* Sc₂PdSrO₆ in P6₃/mcm, hexagonal: DFT (r2SCAN) calculated density 4.23 g cm⁻³, E_coh 5.81 eV per atom